Calculated properties

## SnFeMn2(110) surface (F-43m), t_film = 4.2 Å
DFT (r2SCAN) results
mean nearest-neighbour distance: 2.686 Å
slab thickness between the outermost nuclei: 3.114 Å
smallest interatomic separation: 2.662 Å